Simulation summary

We ran r2SCAN on an In atom (bonded to 5 O; 3.40 Å from the defect) at interstitial H (charge -1; as H on metal; nearest metals In at 1.9 Å, In at 2.3 Å, Zn at 2.6 Å, Zn at 2.9 Å and In at 3.2 Å) in non-crystalline In-Zn oxide of metal composition In:Zn = 5:1 (remark: not checked against measurements; a learned potential made the glass; usually not the lowest form at this charge; without the cell's charged background, about 0.2 eV higher per unit of positive charge; with the core hole its sign may differ) and found that its In 1s XPS binding energy shift (initial-state approximation) referenced to the mean of all In sites in the defect-free film is 0.10 eV and its initial-state In 1s core-level binding energy shift relative to the same atom in the defect-free structure is 0.13 eV. We ran r2SCAN + T-matrix and Boltzmann transport on Ge on Al's site in zinc-blende AlP (space group F-43m) (charge +1, no free-carrier scattering, 1e20 defects/cm³) (remark: this method missed its lab check on dopants that give free carriers) and found that its mode-averaged phonon scattering rate at 1 THz due solely to defect-induced mass disorder is 0.11 ns⁻¹, its mode-averaged phonon scattering rate at 1.5 THz due solely to defect-induced mass disorder is 0.69 ns⁻¹, its mode-averaged phonon scattering rate at 2 THz due solely to defect-induced mass disorder is 3.2 ns⁻¹, its mode-averaged phonon scattering rate at 3 THz due solely to defect-induced mass disorder is 67 ns⁻¹, its mode-averaged phonon scattering rate at 4 THz due solely to defect-induced mass disorder is 71 ns⁻¹ and its mode-averaged phonon scattering rate at 6 THz due solely to defect-induced mass disorder is 39 ns⁻¹. We ran r2SCAN+rVV10 on one Pt atom on free-standing monolayer h-BN with a six-atom hole (one ring) (remark: this method missed its lab check) and found that its Eb at the lowest-energy site, relative to the free atom (positive = bound) is 7.27 eV, its lowest-energy-site energy with respect to bulk platinum is -1.16 eV and its energy of the lowest-energy site referenced to the adatom on the pristine sheet is -5.56 eV. When one Mo atom on free-standing monolayer 1T-HfS2 with one S vacancy in the upper face is calculated with rev-vdW-DF2 on r2SCAN+rVV10 geometries (remark: not checked against measurements; assumes that the spin changes freely), the through-layer migration barrier for an atom landing on the upper face, relative to its landing site is 2.15 eV and the through-sheet diffusion barrier from below, starting at the landing site is 2.41 eV. We ran PBEsol on the band of the O-H stretch of OH bonded to Si (one mode per cell) at the reacting site after the step O-HfCl3* + N2H4 → O-HfCl2(NHNH2)* + HCl (earlier: HfCl4 binds at O-H and loses Cl as HCl) on (101) surface of α-cristobalite SiO₂ with 4.9 Q³ silanols/nm² (lateral cell size 1.6 nm²) (remark: not checked against measurements; the product may have lower forms; rough, from few k-points) and found that its in-plane IR intensity per cell (x + y) is 370 km/mol. We ran PBE0-D3(BJ)/SMD//B3LYP-D4 on the aqueous oxidation of the Ga-As bond of Ga(OH)2(H2O)-AsH2 (a cluster model of GaAs) by H2O2 (no further explicit waters, etchant at 1 mol/L, multistep oxidation) (remark: this method missed its lab check; includes the metal's uptake of water; the metal may hold too few waters) and found that its Gibbs energy change ΔG for forming the prereaction complex from the separated reactants at 25 °C is 11.2 kJ mol⁻¹, its Gibbs energy of the first transition state relative to the separated reactants (Ga-O forms, Ga-O breaks and H transfer, 25 °C) is 62.6 kJ/mol, its ΔG(INT) relative to isolated reactants (bond unbroken, new metal-bound group other than H₂O, T = 25 °C) is 11.7 kJ mol⁻¹, its Gibbs energy of the second transition state relative to the separated reactants (Ga-O forms, As-O forms, Ga-As breaks, O-O breaks and 2 H transfers, 25 °C) is 102.2 kJ/mol and its ΔG of the product complex vs. separated reactants (25 °C) is -293.7 kJ mol⁻¹. When the reaction Al(MeCp)(CH3)2* → Al(CH3)2* + (MeCp)* on Al/Sc-terminated Al3Sc(111) is calculated with harmonic transition-state theory on r2SCAN+rVV10//rev-vdW-DF2 (remark: the same calculation in rev-vdW-DF2 missed its lab check on barriers), the log10 of the forward rate constant in s⁻¹ at 200 °C is 11.4, the log10 of the forward rate constant in s⁻¹ at 300 °C is 11.7, the log10 of the forward rate constant in s⁻¹ at 400 °C is 11.8, the log₁₀(k_−1/s⁻¹), reverse step, per site with θ = 1 for each reacting adsorbate, T = 300 °C is 3.6 and the log10 of the reactive sticking probability at 300 °C is 0.0. When the gas-phase reaction GeCl3(OMe) → GeCl3 + OMe is calculated with r2SCAN-D4//PBE0-D3(BJ) (remark: not checked against measurements), the bond dissociation energy at 298 K (as an enthalpy) is 325.6 kJ mol⁻¹. When monoclinic P21/c HfO₂ doped with 6.25% Ti on the cation sites (polar-phase (001) in-plane lattice, ε∥ = +1%, this phase in its lowest-energy epitaxial orientation, single quasirandom Hf₃₀Ti₂O₆₄ supercell) is calculated with r2SCAN (remark: not checked against measurements), the mean static k value at fixed strain is 19.7, the static εzz at fixed strain, z along the film normal, the long axis along z and the twofold axis normal to z is 16.2, the orientationally averaged ε∞ is 4.70, the lowest principal static dielectric constant at constant strain is 15.7, the intermediate principal static dielectric constant (strain-clamped) is 21.7 and the highest principal static relative permittivity at constant strain is 21.8. When the first intermediate in silicon nitride wet etching, modeled as aqueous Si-N hydrolysis of the Si(NH₂)₃-NH₂ cluster with assistance from HF (3 further explicit waters, etchant at 1 mol/L, associative path; at this point: adduct) is calculated with B3LYP-D4/C-PCM, the Si–N distance to the leaving group is 1.730 Å, the interatomic distance between Si and O in the new bond is 1.857 Å and the ∠(new bond, bond to LG) is 89 °. We ran r2SCAN+rVV10 on a surface Al atom (bonded to 6 Ni and 3 Al, and to F and C of the adsorbate; 0.1 Å above the adsorbate-free surface's top heavy atom) beside reacted hexafluorobutadiene (split into 2 × F (on Al) and C4F4 (on Al and Ni)) on bare NiAl(110) surface (adsorbate coverage of 1.08 per nm²) (remark: other products may be lower) and found that its minimum bond distance r_min(Al–Ni) is 2.47 Å, its longest Al-Ni bond distance is 2.67 Å, its Al-Al bond length (min) is 2.79 Å, its maximum Al–Al bond length is 2.99 Å, its bond length between surface Al and adsorbate F is 1.93 Å and its bond length between surface Al and adsorbate C is 2.22 Å. We ran r2SCAN+rVV10 on polar orthorhombic (Pca21) HfO2 with V on 6.25% of the cation sites and N on 3.12% of the anion sites (stress-free, one quasi-random Hf30V2O62N2 cell, single domain, axis 1 the long one and 3 along the polarization as counted from fluorite) (remark: not checked against measurements) and found that its piezoelectric strain constant d33 is -2.1 pm/V, its piezoelectric strain constant d31 is -7.4 pm/V, its piezoelectric strain constant d32 is -2.4 pm/V, its piezoelectric strain constant d15 is -6.5 pm/V, its piezoelectric strain constant d24 is 6.1 pm/V and its d33,f piezo coefficient of a clamped thin film (c-axis direction) is -4.51 pm/V. We ran transition-state theory on RPBE//r2SCAN+rVV10 on the ligand transfer F* + AlCl(CH3)2 → CH3* + AlFCl(CH3), which hands CH3 to a top Al atom (originally bonded to 3 O and 3 F) on fluorinated α-Al₂O₃ (0001) surface with an F coverage of 15.3 nm⁻² (lateral cell area of 1.37 nm²) (remark: r2SCAN+rVV10 missed its lab check on barriers; a surface atom is also pulled from its site; the products lie above the transition state) and found that its log10 of the reaction rate per free site (s⁻¹) from the gas at 1 Torr and 150 °C is -24.9, its log10 of the reaction rate per free site (s⁻¹) from the gas at 1 Torr and 250 °C is -20.1 and its log10 of the reaction rate per free site (s⁻¹) from the gas at 1 Torr and 350 °C is -16.8. We ran HSE06 on r2SCAN geometries on an O atom (bonded to 1 In, 1 Ga and 1 Zn; 3.98 Å from the defect) at an O vacancy holding one H (charge -1; as H on metal; the missing O was bonded to 2 In and 1 Zn; nearest metals In at 2.0 Å, In at 2.1 Å, Zn at 2.4 Å, Ga at 2.8 Å and Ga at 2.9 Å) in am-InGaZnO₄ (remark: such values missed their lab check; a learned potential made the glass; metals trap two of the electrons, and in HSE06 such forms are almost never as stable as charge +1) and found that its C_Q (e²qQ/h) of ¹⁷O is 4.50 MHz. When SiBr₂Cl₂* → SiBrCl₂* + Br* on the Si-terminated tetragonal MoSi₂(112) surface is calculated with harmonic transition-state theory on rev-vdW-DF2 (remark: this method missed its lab check on barriers), the log10 of the forward rate constant in s⁻¹ at 200 °C is 8.2, the log10 of the forward rate constant in s⁻¹ at 300 °C is 9.0, the log10 of the forward rate constant in s⁻¹ at 400 °C is 9.5, the log₁₀(k_−1/s⁻¹), reverse step, per site with θ = 1 for each reacting adsorbate, T = 300 °C is -4.9 and the log10 of the reactive sticking probability at 300 °C is -4.1. When the reaction Sn* + F* + Al(CH3)3(g) → Sn(CH3)* + AlF(CH3)2(g) at a top Sn atom (originally bonded to 5 O and 1 F) on fluorinated rutile SnO2(110), with 9.3 F per nm² (1.29 nm² cell) is calculated with HSE06-D3(BJ)//r2SCAN+rVV10 (remark: not checked against measurements; a state may be metastable; sensitive to the slab's thickness), the ΔE_rxn for the ligand-uptake step is -1.69 eV. We ran DD-RSH-CAM on the point defect Ruᵢ in Al₇ScN₈ (space group Cm) (ordered alloy) (remark: a lower state may be missing; this method missed its lab check) and found that its lowest stable charge state q is -2 e. When the reaction N-[C4H8O]* + Hf(NMe2)4 → N-Hf(NMe2)3* + [C4H8O]NMe2* (Hf(NMe2)4 = tetrakis(dimethylamido)hafnium) at a full inhibitor layer of butanal (bound by butanal → C4H8O*; 0.9 per nm²) on a-Si₃N₄ slab terminated by NH₂ (4.3 nm⁻²) and NH (4.3 nm⁻²) (1.16 nm² slab cell, gas phase at 10 Pa) is calculated with transition-state theory on HSE06-D3(BJ)//r2SCAN+rVV10 (remark: not checked against measurements; its edge-sharing tetrahedra may be unusually reactive; one patch of a glass that a learned potential made; the product can fall back, so it assumes a further step that takes 1 s; the slab has a lower form; with estimated vibrations), the base-10 logarithm of the per-site net rate in s⁻¹ at 150 °C, assuming no competing reactions is -25.1, the base-10 logarithm of the per-site net rate in s⁻¹ at 250 °C, assuming no competing reactions is -21.7 and the base-10 logarithm of the per-site net rate in s⁻¹ at 350 °C, assuming no competing reactions is -19.4. We ran one-shot HSE06 on r2SCAN+rVV10 orbitals and geometries on a freestanding HfO₂ membrane with (101) faces and 5 cation layers, derived from the tetragonal P42/nmc polymorph (orientation given for a 3.6 × 3.6 × 5.2 Å bulk cell, 1×2 slab cell, adsorbate-free) (remark: not checked against measurements; it may have no barrier to the lower form; only metastable) and found that its surface energy σ (mean of both faces) is 1.2 J/m² and its total energy relative to the bulk m-phase (P21/c) is 482.3 meV per cation. When a single Mn adatom on TiN(111), with a full layer of NH in the places of the next N (unreacted with the surface) is calculated with PBEsol (remark: the same calculation in r2SCAN+rVV10 missed its lab check; an idealized termination), the E_bind vs. free atom (> 0 if bound) is 2.91 eV. We ran ωB97X-D3(BJ) on the gas-phase reaction Hf(MeCp)2(CH3)2 + B(OH)(OSiH3)2 → Hf(OB(OSiH3)2)(MeCp)(CH3)2 + MeCpH (second reactant: a molecular model of boron's hydroxyl; surface modeled: silica; MeCpH: 1-methylcyclopentadiene) and found that its distance between the newly bonded Hf and O atoms in the first product is 1.96 Å, its Mayer bond order of the new Hf-O bond in the first product is 0.90, its Hirshfeld stockholder charge on the first product's hafnium atom is 0.68 e, its length of the new hydrogen–carbon bond in the second reaction product is 1.11 Å and its H–C Mayer bond order in the second product (new bond) is 0.92. We ran r2SCAN-D4//ωB97X-D3(BJ) on the gas-phase dissociative electron attachment e⁻ + PO(OMe) → PO⁻ + OCH3 (remark: not checked against measurements) and found that its thermochemical reaction threshold ΔE(0 K) is 2.80 eV. We ran ωB97X-D3(BJ) on gaseous ZrCl4(PH3)⁺ (doublet, cation of: tetrachloro(phosphine)zirconium) and found that its shortest center-to-ligand Zr-Cl distance is 2.276 Å, its maximum Zr–Cl distance (central atom to ligand) is 2.375 Å, its Zr–P interatomic distance is 3.091 Å, its Cl-Zr-Cl bond angle (min.) is 104 °, its max. bond angle Cl-Zr-Cl is 114 ° and its minimum bond angle θ(Cl–Zr–P) is 59 °. When the PO⁺ + OH + 2e⁻ channel in electron ionization of gas-phase PO(OH) is calculated with r2SCAN-D4//ωB97X-D3(BJ) (remark: not checked against measurements), the thermochemical reaction threshold ΔE(0 K) is 13.26 eV.